Computed values

compound, symmetry, functional, result
BaPtSn2Si, I4mm, DFT-PBEsol, density of states within about 0.4 eV of the Fermi level 0.315 states/eV per atom; shear modulus (Hill average) 41.24 GPa; Young's modulus (Hill average) 105.1 GPa; elastic constant C11 129.7 GPa; elastic constant C12 42.55 GPa; elastic constant C13 57.31 GPa
PtCu, P63/mmc, SOGGA, density of states within about 0.4 eV of the Fermi level 0.527 states/eV per atom
Sr3CaPt6Zn2, R3m, DFT-r2SCAN, density of states within about 0.4 eV of the Fermi level 0.331 states/eV per atom; highest zone-centre vibration of the computed cell 211.8 cm⁻¹; energy of mixing from Ca2Pt3Zn and Sr2Pt3Zn in the R-3m structure 4.527 meV/atom
Sc2NiZn, P4/mmm, AM05, density of states within about 0.4 eV of the Fermi level 0.720 states/eV per atom
HfTiNi2Si8, P2/m, DFT-PBEsol, density of states within about 0.4 eV of the Fermi level 0.365 states/eV per atom; shear modulus (Hill average) 76.69 GPa; Young's modulus (Hill average) 195.1 GPa; highest zone-centre vibration of the computed cell 448.9 cm⁻¹; energy of mixing from TiNiSi4 and HfNiSi4 in the R-3m structure 6.339 meV/atom; Poisson's ratio (Hill average) 0.272
YZnIn2, C2/m, LDA (VWN), density of states within about 0.4 eV of the Fermi level 0.379 states/eV per atom
TaS, P63/mmc, DFT-PBEsol, density of states within about 0.4 eV of the Fermi level 0.557 states/eV per atom; highest zone-centre vibration of the computed cell 393.0 cm⁻¹
MoSi5Sn6, P3m1, HISS, density of states within about 0.4 eV of the Fermi level 0.105 states/eV per atom; spin polarisation near the Fermi level 10.54 %; largest spin moment on one atom 2.401 μB
BaAu2GaIn, F222, DFT (LDA), density of states within about 0.4 eV of the Fermi level 0.555 states/eV per atom
TiTa2V3N6, P3m1, DFT-PBEsol, density of states within about 0.4 eV of the Fermi level 0.344 states/eV per atom; shear modulus (Hill average) 238.9 GPa; Young's modulus (Hill average) 579.9 GPa; elastic constant C11 621.9 GPa; elastic constant C12 196.3 GPa; elastic constant C13 136.4 GPa
rock-salt TaC, Fm-3m, BEEF-vdW, density of states within about 0.4 eV of the Fermi level 0.321 states/eV per atom
Hf2Ti2SSe7, P3m1, optB86b-vdW, density of states within about 0.4 eV of the Fermi level 0.282 states/eV per atom